Computed values

We ran r2SCAN on ordered Cd₀.₇₅Hg₀.₂₅SnS in Cm (remark: doubtful: it includes the strain energy of another functional's geometry) and found that its ΔE_mix vs. P21/m HgSnS and P21/m CdSnS is -8.027 meV atom⁻¹.